{"compound": "amorphous HfO2 (6.7 F nm⁻²)", "system": "reaction HfCl2* + F* + HCl(g) → HfCl3* + HF(g) at a top Hf atom (originally bonded to 5 F and 1 O), 1.19 nm² slab cell", "method": "r2SCAN+rVV10", "remark": "not checked against measurements; a state may be metastable; one patch of a glass that a learned potential made; the surface is metastable, as it has a lower form", "reaction energy of the ligand's uptake [eV]": 0.30}
{"compound": "the gas-phase ion-pair formation e⁻ + Ge(CH2Ph)Cl3 → GeCl3⁻ + CH2Ph⁺ + e⁻", "method": "PBE0-D3(BJ)//ωB97X-D3(BJ)", "remark": "not checked against measurements", "thermochemical threshold energy at 0 K [eV]": 6.27}
{"compound": "a regular Al-O bond near the interface of amorphous Al2O3 on amorphous InGa3Zn2O8", "system": "0.8 Å into the amorphous Al2O3 from interface 2, total charge 0, reaction: Al-O + H2 → Al-H + H-O", "method": "RPBE", "remark": "one path at one site in one model; not checked against measurements", "forward barrier [eV]": 0.25, "reverse barrier [eV]": 0.07, "reaction energy (final less initial state) [eV]": 0.18}
{"compound": "hydroxylated m-ZrO2(-111) surface (4.5 bridging OH/nm²)", "system": "reaction BuPO3H2 → O2P(OH)Bu* + H* (by O-H scission; BuPO3H2 = butylphosphonic acid), in-plane cell area 1.33 nm²", "method": "r2SCAN+rVV10", "remark": "this method missed its lab check on barriers; a lower path may exist", "transition-state energy (relative to the separated reactants) [eV]": -2.47}
{"compound": "silylated SiO2 (α-cristobalite, (101) face) with 2.4 –OSi(CH₃)₃ and 2.4 residual OH per nm²", "system": "O atom (in CH2O2; bonded to H and C; donating an H bond to O) of reacted HCOOH (turned into C2H5O2 (with CH3 from the slab, on Si)), areal coverage of 0.61 per square nanometer", "method": "PBEsol ΔSCF on r2SCAN+rVV10 geometries", "remark": "not checked against measurements; one of several forms of this termination; other products may be lower", "core-level O 1s binding-energy shift (relative to O bonded to H and C in gaseous HCOOH) [eV]": -3.13}
{"compound": "Cu2O(100) model of the Cu native oxide, with 5.6 bridging OH sites per nm²", "system": "reaction Ru(cymene)(chd) → Ru(cymene)* + chd (with one of the surface's OH pulled off it and onto the Ru in the product's settled form; Ru(cymene)(chd) = (1,3-cyclohexadiene)(p-cymene)ruthenium), A = 1.43 nm², P = 10 Pa", "method": "transition-state theory on optB88-vdW//r2SCAN+rVV10", "remark": "r2SCAN+rVV10 missed its lab check on sticking probabilities; a higher saddle may lie on the way; a lower path may exist; crowded by its periodic images; the saddle may be that of another motion; with estimated vibrations", "Arrhenius activation energy of the reaction from the adsorbed state (250 °C) [eV]": 2.32, "log10 of the rate constant of the reaction from the adsorbed state in s⁻¹ (250 °C)": -11.1}
{"compound": "amorphous In-Ga-Zn oxide (In:Ga:Zn = 1:1:4)", "system": "O atom (neighbours Ga at 1.88 Å (which has 5 O), Zn at 1.93 Å (4 O), In at 2.06 Å (5 O)), defect-free, quenched sample 1", "method": "HSE06 ΔSCF on r2SCAN geometries", "remark": "not checked against measurements; a learned potential made the glass", "core-level O 1s binding-energy shift (relative to its element's mean in the defect-free film) [eV]": -0.25}
{"compound": "anatase modification of TiO2", "system": "epitaxial (001) film with 50% of the strain needed to match CaRuO3, I41/amd symmetry", "method": "DD-PBE0 on r2SCAN+rVV10 geometries", "remark": "not checked against measurements", "calculated band gap [eV]": 3.43}
{"compound": "HfZrO4 (hafnium zirconium oxide)", "space_group": "Pc", "system": "C incorporated on the O sublattice (CO), polar orthorhombic phase, Hf and Zr in alternate (001) planes, charge -1, spin 1/2, on the O site with 2 Hf and 2 Zr at a mean 2.19 Å, about C1 symmetry, nucleus: Hf with 6 O at 2.08 to 2.31 Å and 1 C at 2.23 Å, 2.23 Å from the atom with the most spin", "method": "PBEsol on HSE06 geometries", "remark": "this charge is never the stable one; the isotropic part lacks core polarization", "isotropic ¹⁷⁷Hf hyperfine coupling a [MHz]": 59.4, "axial ¹⁷⁷Hf hyperfine coupling b (A∥ = a + 2b) [MHz]": 10.7}
{"compound": "clean (110) surface of molybdenum", "system": "C atom (in C2H6N; bonded to 3 H and N; one of 2 alike) of the adsorbed product of the step Ta(NMe2)5 → Ta(NMe2)4* + NMe2*, areal coverage of 0.89 per square nanometer", "method": "RPBE ΔSCF on r2SCAN+rVV10 geometries", "remark": "not checked against measurements; the product may have lower forms", "core-level C 1s binding-energy shift (relative to C bonded to 3 H and N in gaseous Ta(NMe2)5, after adding the adsorbate-free surface's work function) [eV]": -0.53}
{"compound": "CCHCHCHC* → CHCHCHC* + C* on O-precovered Rh(111) (6.0 O/nm²)", "system": "slab cell with a surface area of 1.01 nm²", "method": "rev-vdW-DF2", "remark": "not checked against measurements", "reaction energy (each species adsorbed separately) [eV]": 1.05}
{"compound": "reaction HC3N(g) → NCCC(g) + H(g)", "system": "parent molecule: cyanoacetylene", "method": "r2SCAN-D4//ωB97X-D3(BJ)", "remark": "not checked against measurements", "bond dissociation energy at 0 K [eV]": 5.65}
{"compound": "a-Ga2O3", "system": "O atom (bonded to 3 Ga; 3.81 Å from the defect) at an O vacancy (charge 0; the missing O was bonded to 3 Ga; nearest metals Ga at 1.5 Å, Ga at 1.6 Å, Ga at 2.5 Å, Ga at 3.3 Å and Ga at 3.3 Å)", "method": "r2SCAN meta-GGA", "remark": "such values missed their lab check; a learned potential made the glass", "quadrupole coupling C_Q of ¹⁷O [MHz]": 6.13, "field-gradient asymmetry η": 0.24}
{"compound": "dissociative electron attachment to gas-phase CHBrI2 yielding CHI2⁻ + Br", "method": "PBE0-D3(BJ)//ωB97X-D3(BJ)", "remark": "not checked against measurements", "thermochemical threshold energy at 0 K [eV]": 0.66}
{"compound": "ZnO (P63mc) with Al on 2.08% of the Zn sites (8.8×10²⁰ cm⁻³)", "system": "periodic array of neutral dopants, at the undoped r2SCAN lattice, no spin-orbit coupling", "method": "r2SCAN meta-GGA", "remark": "not checked against measurements", "Fermi level above the conduction band edge (undoped host with as many electrons in jellium) [eV]": 1.064}
{"compound": "Si28B6P4O75 glass (a borophosphosilicate with Si, B and P in the atomic proportions 14:3:2)", "system": "one NH3 molecule", "method": "transition-state theory on r2SCAN on r2SCAN+rVV10 geometries", "remark": "not checked against measurements; the glass is a bond-switching model; may hold only below about 10^-1 Pa; uncertain by an order of magnitude or more; a real film may be far more permeable; in some cells a lower path may be missing, or the barrier is only a lower bound for its path", "log10 of the permeability in mol/(m s Pa) (dilute gas, 25 °C, median over 5 cells)": -27.2}
{"compound": "gaseous (cyclopentadienyl)tris(dimethylamido)titanium (TiCp(NMe2)3)", "system": "Ti atom (bonded to 3 N and 5 C), molecule in vacuo", "method": "r2SCAN ΔSCF on r2SCAN+rVV10 geometries", "remark": "its calibration, in a metal, may not carry over; less sure for a transition metal in a compound", "core-level Ti 2p3/2 binding energy (from the vacuum level, calibrated to one measured line) [eV]": 460.72}
{"compound": "C2H5 adlayer on Al-terminated RuAl(100)", "system": "slab cell with a surface area of 1.07 nm²", "method": "rev-vdW-DF2", "work function (4.7 per nm²) [eV]": 4.18, "mean Bader charge per adsorbate (4.7 per nm²) [e]": -0.76, "work function (5.6 per nm²) [eV]": 4.29, "mean Bader charge per adsorbate (5.6 per nm²) [e]": -0.75, "work function (6.5 per nm²) [eV]": 4.37, "mean Bader charge per adsorbate (6.5 per nm²) [e]": -0.74}
{"compound": "an O vacancy near the interface of amorphous HfO2 on amorphous InGaZn4O7", "system": "1.0 Å into the amorphous HfO2 from interface 1, total charge 0, reaction: the O vacancy + H2 → 2 H on its cations", "method": "r2SCAN + harmonic transition-state theory", "remark": "one path at one site in one model; only H's modes are counted; no tunnelling; not checked against measurements", "kinetic isotope effect on the forward rate, hydrogen over deuterium (at 125 °C)": 1.8, "kinetic isotope effect on the forward rate, hydrogen over deuterium (at 400 °C)": 1.8, "kinetic isotope effect on the reverse rate, hydrogen over deuterium (at 125 °C)": 1.3, "kinetic isotope effect on the reverse rate, hydrogen over deuterium (at 400 °C)": 1.3}
{"compound": "alpha-Al2O3", "space_group": "R-3c", "system": "La on Al's site next to interstitial H, charge -1, C1 symmetry, atom: the defect's H, with 2 Al, 3 O and 1 La as neighbours", "method": "r2SCAN meta-GGA", "on-site force constant (stiffest axis, with all other atoms held) [eV/Å²]": 14.0, "on-site force constant (middle axis, with all other atoms held) [eV/Å²]": 7.56, "on-site force constant (softest axis, with all other atoms held) [eV/Å²]": 5.13, "harmonic zero-point energy with H less that with D [meV]": 81}
{"compound": "periclase (MgO)", "system": "P incorporated on the O sublattice (PO), spin magnetic moments of 2 and 1 μB in charge states +1 and 0, respectively", "method": "DD-r2SCAN", "mass-weighted displacement ΔQ between the charge states (+1/0) [amu^½ Å]": 1.52, "largest displacement of an atom between the charge states (+1/0) [Å]": 0.13}
{"compound": "interstitial-type H defect near the boundary of non-crystalline Hf0.5Zr0.5O2 on non-crystalline SiO2", "system": "amorphous Hf0.5Zr0.5O2 layer, 0.1 Å away from interface 1, bonded to 1 oxygen when the charge is +1 and to 1 hafnium when it is -1, Fermi level at the top of the valence band of amorphous Hf0.5Zr0.5O2, with respect to H2 molecules", "method": "r2SCAN meta-GGA", "remark": "one site in one model; includes a wider rearrangement of the stack; not converged with the cell's size; not checked against measurements", "formation energy (charge -1) [eV]": 3.36}
{"compound": "rutile TiO2 with 1 In for Ti and 1 P for Ti in 8 formula units", "system": "lowest arrangement found, stress-free, space group Cm, the ideal rutile cell's axes a ≤ b", "method": "r2SCAN+rVV10", "remark": "not checked against measurements; the cell is polar, so this may be a frozen ferroelectric's response; undoped rutile TiO2 comes out much too soft; includes local shifts around the defects", "ionic polarization from formal charges [μC/cm²]": 22.3}
{"compound": "isolated Mo adatom on Cu(100) covered with 0.25 ML of Cl", "method": "r2SCAN+rVV10", "remark": "this method missed its lab check on metal adatoms; the added element's arrangement is assumed", "adsorption energy from the free atom (negative if bound) [eV]": -3.827}